DFT results

Formula; Space group; System; Functional; Average N–In bond length (3 bonds of the defect N, 64-site supercell, single k-point) [Å]; net integrated spin magnetization [μ_B]
cubic InP; F-43m, no. 216; N_P-V_In complex, q = -3, C3v; r2SCAN; 2.114; 0